Computed values

B4C in Cm, point defect Te(C), Wyckoff 2a site, 6-fold coordinated by B, mean neighbour distance 1.74 Å | HSE06 (remark: a further charge may be stable) | q_max (stable charge states): 2 e | lowest stable defect charge state: -2 e
cristobalite-like GeSe2 in I-42d, point defect Pd(Ge) | DD-RSH-CAM (remark: a charge may not be stable) | q_max (stable charge states): 3 e | lowest stable defect charge state: -3 e
ordered Mg0.25Zn0.75Se in P-43m, point defect Hf(Mg), chemically ordered alloy | r2SCAN with HSE06 band edges (remark: a further charge may be stable) | q_max (stable charge states): 2 e | lowest stable defect charge state: 0.00 e
ordered Ga0.25Al0.75P in P-43m, point defect Hf(Ga), chemically ordered alloy | DD-RSH-CAM (remark: a further charge may be stable; this method missed its lab check) | q_max (stable charge states): 1 e | lowest stable defect charge state: 0.00 e
MgAl2O4 spinel in Fd-3m, point defect Ta(Mg) | HSE06 | q_max (stable charge states): 3 e
rhombohedral InSe, point defect Bi(Se), Wyckoff 3a site, 3-fold coordinated by In, mean neighbour distance 2.65 Å | HSE06 (remark: not checked against measurements) | q_max (stable charge states): 0.00 e | lowest stable defect charge state: -1 e
ordered Mg0.5Zn0.5O in Pmc2_1, point defect Ce(Mg), chemically ordered alloy | r2SCAN with HSE06 band edges (remark: a further charge may be stable; not checked against measurements) | q_max (stable charge states): 2 e | lowest stable defect charge state: 0.00 e
anosovite-type Ta3N5, substitutional vanadium impurity at the Ta site, 8f site, 6-fold N coordination, ⟨d⟩ = 2.09 Å | DD-RSH-CAM (remark: this method missed its lab check) | q_max (stable charge states): 4 e | lowest stable defect charge state: -2 e
ZrSiO4 in I41/amd, interstitial Ti | r2SCAN with HSE06 band edges (remark: a lower state may be missing) | q_max (stable charge states): 4 e
Al4Sb3As in P-43m, B on Sb's site, an ordered alloy | DD-RSH-CAM (remark: a further charge may be stable) | q_max (stable charge states): 0.00 e | lowest stable defect charge state: -2 e
Bi3SbTe6 in R-3m, interstitial W, an ordered alloy | HSE06 (remark: a lower state may be missing; this method missed its lab check) | q_max (stable charge states): 3 e | lowest stable defect charge state: 0.00 e
Zn4SeS3 in P-43m, Mn on Zn's site, an ordered alloy | r2SCAN with HSE06 band edges (remark: a further charge may be stable; this method missed its lab check) | q_max (stable charge states): 1 e | lowest stable defect charge state: 0.00 e
InSb, point defect Ba(In) | r2SCAN+rVV10 with HSE06 band edges (remark: this method missed its lab check) | q_max (stable charge states): 1 e | lowest stable defect charge state: 0.00 e
Pb2ZrTiO6 in R3m, Au on Zr's site | r2SCAN with HSE06 band edges (remark: a further charge may be stable) | q_max (stable charge states): 1 e | lowest stable defect charge state: -3 e
Cu2O in Pn-3m, Re on Cu's site | r2SCAN with HSE06 band edges (remark: a charge may not be stable) | q_max (stable charge states): 2 e
Aurivillius-phase SrBi2Ta2O9 in Cmc21, C on O's site, on the 8b site with 1 Ta neighbours at a mean 1.89 Å | HSE06 (remark: a lower state may be missing) | q_max (stable charge states): 6 e | lowest stable defect charge state: -2 e
ZnSe, point defect Re(Zn) | r2SCAN with HSE06 band edges (remark: a charge may not be stable) | q_max (stable charge states): 3 e
bixbyite Sc2O3, point defect Ti(i) | DD-RSH-CAM (remark: a lower state may be missing; this method missed its lab check) | q_max (stable charge states): 4 e | lowest stable defect charge state: -2 e
Al8SbAs7 in F-43m, Br replacing As, ordered-alloy host, Wyckoff position 24g, coordinated by 4 Al atoms (mean bond length 2.47 Å) | r2SCAN with HSE06 band edges | q_max (stable charge states): 2 e | lowest stable defect charge state: 0.00 e
alpha-Ga2O3 in R-3c, interstitial Pt | HSE06 (remark: a lower state may be missing; the guest may have taken a host atom's site; a further charge may be stable; this method missed its lab check) | q_max (stable charge states): 4 e
ordered In0.25Al0.75As in P-43m, point defect P(i), chemically ordered alloy | DD-RSH-CAM (remark: a lower state may be missing; this method missed its lab check) | q_max (stable charge states): 1 e | lowest stable defect charge state: -1 e
orthorhombic Sb2Se3, point defect Cd(Sb), at the 4c position, 6 × Se at ⟨d⟩ = 2.95 Å | DD-RSH-CAM (remark: this method missed its lab check) | q_max (stable charge states): 1 e | lowest stable defect charge state: -1 e
luzonite Ga0.75Al0.25As, point defect Si(Al), chemically ordered alloy | HSE06 (remark: this method missed its lab check) | q_max (stable charge states): 1 e | lowest stable defect charge state: 0.00 e
an adatom of H on free-standing monolayer TiS3 | dielectric-dependent range-separated hybrid r2SCAN | upper end of the range of stable charges: 1 e | lowest thermodynamically stable charge state: -1 e
tetragonal PbTiO3 in P4mm, Ce on Pb's site | r2SCAN with HSE06 band edges (remark: a further charge may be stable; not checked against measurements) | q_max (stable charge states): 2 e
ordered In0.5Al0.5P in P-4m2, substitutional vanadium impurity at the In site | DD-RSH-CAM (remark: this method missed its lab check) | q_max (stable charge states): 0.00 e | lowest stable defect charge state: -1 e
YAG (Y3Al5O12) in Ia-3d, interstitial K | r2SCAN with HSE06 band edges (remark: a lower state may be missing; a further charge may be stable) | q_max (stable charge states): 1 e | lowest stable defect charge state: 0.00 e
Si, point defect Pd(Si) | DD-RSH-CAM | q_max (stable charge states): 1 e
1T-HfS2 in P-3m1, point defect Cu(Hf) | r2SCAN+rVV10 with HSE06 band edges (remark: a charge may not be stable; this method missed its lab check) | q_max (stable charge states): 1 e
stibnite (Sb2S3), point defect Ta(i) | r2SCAN+rVV10 with HSE06 band edges (remark: a lower state may be missing; a further charge may be stable) | q_max (stable charge states): 5 e | lowest stable defect charge state: -3 e
α-TeO2 in P4_12_12, point defect Ba(Te) | r2SCAN with HSE06 band edges (remark: a further charge may be stable) | q_max (stable charge states): 0.00 e | lowest stable defect charge state: -2 e
ordered Mg0.75Cd0.25Te in P-43m, point defect Nb(Cd), chemically ordered alloy | r2SCAN+rVV10 with HSE06 band edges | q_max (stable charge states): 2 e | lowest stable defect charge state: 0.00 e